Calculated properties

PBEsol run on In2GaAlP4 (space group R3m) finished: hole mass (harmonic mean over directions) = 0.209 m_e
r²SCAN run on Rb₂PtC₆N₆ (space group P3̄1m), constrained to the K₂PtC₆N₆ lattice (remark: doubtful) finished: hole mass (harmonic mean over directions) = 3.789 m_e
r²SCAN run on Al₃VO₇ (space group R3m) finished: hole mass (harmonic mean over directions) = 2.046 m_e
r2SCAN+rVV10 run on ZrPt2S2Se4 (space group Cm) (remark: doubtful) finished: hole mass (harmonic mean over directions) = 1.212 m_e
PBEsol run on Cs2AgCoCl6 (space group P-3m1) finished: hole mass (harmonic mean over directions) = 3.335 m_e, shear modulus (Hill average) = 5.49 GPa, Young's modulus (Hill average) = 14.00 GPa, elastic constant C11 = 25.52 GPa, elastic constant C12 = 7.69 GPa
r2SCAN-L run on Li₇TaO₆ (space group R3), +1% equibiaxial strain in (101̄0) finished: hole mass (harmonic mean over directions) = 1.286 m_e
r2SCAN+D3(BJ) run on MgSn3O4 (space group P4mm), at 0.5 GPa finished: hole mass (harmonic mean over directions) = 0.933 m_e
GLLB-SC run on CaSn₂Te₃ (space group P3̄m1), -2% equibiaxial strain in (0001) finished: hole mass (harmonic mean over directions) = 0.154 m_e
r2SCAN+D3(BJ)-ATM run on C18H10Cl2O2Se2 (space group P-1) finished: hole mass (harmonic mean over directions) = 5.983 m_e
TASK run on double perovskite K₂LiAlH₆ finished: hole mass (harmonic mean over directions) = 0.781 m_e, median energy of the optical transitions = 9.436 eV
HLE17 run on In₃Y₄BN₈ (space group P3m1), at p = 2.5 GPa (remark: doubtful) finished: hole mass (harmonic mean over directions) = 0.362 m_e
r2SCAN+SOC run on KYS2 (space group R-3m), on the lattice of KLaS2 finished: hole mass (harmonic mean over directions) = 1.991 m_e